SiO2 on Si0.75Ge0.25(001) coherently strained to Si, Si dangling bond (backed by two Si and one Ge, a centre of the Pb family) near the interface, 0.9 Å into the Si0.75Ge0.25 from interface 1, total charge 0, reaction: Si• + NH3 → Si-NH2 + H by DFT-r2SCAN (remark: one path at one site in one model; the bonds that change differ from those named; the released atom ends up bonded, not free; may include a change elsewhere in the stack; the products have a lower arrangement; only H's modes are counted; not checked against measurements) -> zero-point correction to the forward barrier (with hydrogen) -0.214 eV, zero-point correction to the forward barrier (with deuterium) -0.151 eV, zero-point correction to the reverse barrier (with hydrogen) -0.084 eV, zero-point correction to the reverse barrier (with deuterium) -0.060 eV, zero-point correction to the reaction energy (with hydrogen) -0.130 eV, zero-point correction to the reaction energy (with deuterium) -0.092 eV
regular zinc–oxygen bond near the interface of amorphous SiO2 deposited on amorphous InGaZnO4 (model 2), 0.1 Å into the amorphous SiO2 from interface 1, total charge 0, reaction: Zn-O + HF → Zn-F + H-O by DFT-r2SCAN (remark: one path at one site in one model; may include a change elsewhere in the stack; only H's modes are counted, with one too many at the saddle; not checked against measurements) -> zero-point correction to the forward barrier (with hydrogen) -0.020 eV, zero-point correction to the forward barrier (with deuterium) -0.014 eV, zero-point correction to the reverse barrier (with hydrogen) -0.035 eV, zero-point correction to the reverse barrier (with deuterium) -0.025 eV, zero-point correction to the reaction energy (with hydrogen) 0.015 eV, zero-point correction to the reaction energy (with deuterium) 0.011 eV
regular hafnium-oxygen bond near the interface of amorphous HfO2 on amorphous InGa3Zn2O8, 1.7 Å into the amorphous HfO2 from interface 1, total charge 0, reaction: Hf-O + H2 → Hf-H + H-O by DFT-r2SCAN (remark: one path at one site in one model; only H's modes are counted; not checked against measurements) -> zero-point correction to the forward barrier (with hydrogen) -0.013 eV, zero-point correction to the forward barrier (with deuterium) -0.009 eV, zero-point correction to the reverse barrier (with hydrogen) -0.138 eV, zero-point correction to the reverse barrier (with deuterium) -0.097 eV, zero-point correction to the reaction energy (with hydrogen) 0.124 eV, zero-point correction to the reaction energy (with deuterium) 0.088 eV